r2SCAN+D3(BJ)-ATM predicts that monoclinic C4H4S2 (P21) has an energy of formation of 0.2 eV per atom. N12 predicts that RuTeCl (P-1) (P-1 order with 54% unlike pairs) (remark: doubtful: it includes the strain energy of another functional's geometry) has an energy of formation of -0.2 eV per atom. PET-OMat-S (machine-learned potential) predicts that Ni2AuAgSb4 (P2/m) has an energy of formation of -0.2 eV per atom. SevenNet-l3i5 (machine-learned potential) gives rhombohedral Cd5SSeTe3 (R3m) (R3m ordering, 21% unlike pairs) an energy of formation of -0.5 eV per atom. rVV10 gives ZrCr2Se8 (P-3m1) an energy of formation of -0.2 eV per atom. r²SCAN gives tetragonal intermetallic HfAu8 (I4/mmm) an energy of formation of -0.2 eV per atom. MACE-MPA-0 (machine-learned potential) predicts that LiRhSe2 (R-3m) has an energy of formation of -0.7 eV per atom. GGA-PBEsol predicts that tetragonal Sc3O4At (P4/mmm) has an energy of formation of -3.1 eV per atom. GGA-PBEsol gives orthorhombic intermetallic PtRh3Cu2Al10 (Amm2) an energy of formation of -0.6 eV per atom. rev-vdW-DF2 predicts that orthorhombic CuC6F5 (Cmcm) has an energy of formation of -0.6 eV per atom. SevenNet-l3i5 (machine-learned potential) predicts that orthorhombic intermetallic LaBi2 (Cmcm) has an energy of formation of -0.8 eV per atom. r²SCAN gives rhombohedral strontium gold sulfide SrAuS2 (R-3m) (remark: doubtful: the cell's symmetry or starting geometry may have kept it from a lower structure) an energy of formation of -1.0 eV per atom.